Computed values

WSb2Se5 in R3m by r2SCAN+rVV10 (remark: the magnetic order is undecided) => net magnetic moment μ 0.05 Bohr magnetons per atom
Ni₂Tl₂O₇ in Fd3̄m by r2SCAN => volume per atom 10.7 Å3/atom
Mn₂Zn₁₁Ba₂As₂Te₆Se₆ in P222₁ by r2SCAN+rVV10 => ρ 5.63 g/cc, formation energy with respect to competing phases 29 meV per atom, cohesion energy 3.14 eV/atom
KCN in P4mm by r2SCAN => volume per atom 19.9 Å3/atom
Mg₃O₅Se in P1̄ by r2SCAN+rVV10 => ΔE_f -2.30 eV/atom
CoO(CO2)F in P4/nmm by r2SCAN+U+rVV10 => largest local moment 2.83 μB, magnetisation μ_0M 0.00 T, energy by which FM order is favored over the best competing order -183 meV per magnetic atom
PdS₂O₇ in P4̄n2 by vdW-DF-cx => calculated electronic band gap 0.10 eV
Sb₂Te₂S in R3̄m by HSE06 with spin-orbit coupling => momentum-space separation Δk of the Weyl nodes nearest the Fermi energy from HSE06 0.00 Å⁻¹, log10 conduction-band electron density (cm⁻³, HSE06, T = 300 K) 16.9
Au₅SbS₄ in P2₁/c by r2SCAN+rVV10 => ρ 8.94 g/cc, formation energy with respect to competing phases 38 meV per atom, cohesion energy 3.50 eV/atom
Sc2(CN2)3 in R-3c by SCAN => ρ 2.36 g/cc
MnFeIr in Cmcm by r2SCAN => net magnetic moment μ 0.00 Bohr magnetons per atom
HfNiS₃ in P2₁/m by r2SCAN+rVV10 => ΔE_f -1.27 eV/atom
MoInAuS₄ in P2 by r2SCAN+rVV10 => net magnetic moment μ 0.00 Bohr magnetons per atom
LiCa6Ni3O12 in P1 by r2SCAN (remark: the magnetic order is undecided) => net magnetic moment μ 0.05 Bohr magnetons per atom
In₅CuSr in P4bm by r2SCAN => calculated electronic band gap 0.00 eV
Sc4MgSi2 in P4/mmm by r2SCAN => ρ 3.05 g/cc, formation energy with respect to competing phases 190 meV per atom, cohesion energy 4.32 eV/atom, density of states at the Fermi energy 0.52 per eV per atom
LaLi₆As₃ in R3m, temperature: 1200 by PET-MAD, by classical dynamics => mean linear thermal expansion coefficient from 300 to 1200 K by molecular dynamics with a universal interatomic potential 23.1 ×10⁻⁶ K⁻¹
FrWCl7 in P21 by r2SCAN => volume per atom 32.0 Å3/atom
Sn2MoO7 in P1 by r2SCAN+rVV10 => net magnetic moment μ 0.00 Bohr magnetons per atom
Li4InO2 in R-3m by r2SCAN+rVV10 => calculated electronic band gap 0.00 eV
MgGeBi₂ in P3m1 by r2SCAN+rVV10 => ρ 7.22 g/cc, formation energy with respect to competing phases 137 meV per atom, cohesion energy 2.74 eV/atom, density of states at the Fermi energy 0.36 per eV per atom
Cu₅YS₄ in P2₁/c by r2SCAN+rVV10 => ΔE_f -0.74 eV/atom
Sr₅P₂O₂ in Pbcm by r2SCAN => volume per atom 24.8 Å3/atom
SrCO₃ in P6₃/m by r2SCAN => bulk modulus B 48 GPa; vs expt.: SrCO3 (strontianite, Pnma): bulk modulus = 58 GPa (isothermal, pressure derivative assumed 4, DAC compression)